First-principles data

With B3LYP-D4/C-PCM with 12 explicit outer waters, we obtain for the aqueous [PtCl(OH)2(H2O)]⁻ ion (singlet with a square-planar ligand arrangement) a d_avg(Pt–Cl) of 2.360 angstrom, a d_avg(Pt–OH) of 2.021 angstrom, an average Pt–O distance to the coordinated water molecules of 2.091 angstrom, a no. of H-bonds donated to outer H₂O of 3 and a number of hydrogen bonds donated to the solute by outer-shell water molecules of 7.